Cs3Fe2Cl9 (P63/mmc) was studied in r2SCAN+rVV10, where its computed energy gap equals 1.64 eV.